crystal  symmetry  system  functional  mean lattice thermal conductivity at 300 K by the Boltzmann equation in r2SCAN, with one element's mass changed [W/(m K)]  lattice thermal conductivity in its best direction at 300 K by the Boltzmann equation in r2SCAN, with one element's mass changed [W/(m K)]  lattice thermal conductivity in its worst direction at 300 K by the Boltzmann equation in r2SCAN, with one element's mass changed [W/(m K)]  ratio of the best direction's lattice thermal conductivity to the worst's at 300 K by the Boltzmann equation in r2SCAN, with one element's mass changed  mean lattice thermal conductivity with one isotope of each element at 300 K by the Boltzmann equation in r2SCAN, with one element's mass changed [W/(m K)]  mean width of the phonons, as a share of their frequency, at 300 K by the Boltzmann equation in r2SCAN, with one element's mass changed [%]
NdYI3  C2/m, monoclinic  temperature: 300, mass of: I, mass: 35.5  Boltzmann equation in r2SCAN+rVV10, with I's mass set to 35.5  2.91  5.33  0.78  6.81  2.94  1.49